Computed values

Task: estimate the r2SCAN result for NbNi2Be3 [R3m].
Answer: density 6.39 g/cm³, energy above competing phases 115 meV/atom, cohesive energy 4.82 eV/atom and states at Fermi level 0.42 per eV per atom

Task: estimate the r2SCAN result for SnP4F2 [Pm].
Answer: formation energy -0.96 eV/atom

Q: What does r2SCAN give for PbHgO2 [C2/c] (no spin)?
A: The volume is 18.8 Å³/atom.

Task: estimate the r2SCAN+rVV10 result for Cu3BrCl2 [Imm2] (no spin).
Answer: formation energy -0.48 eV/atom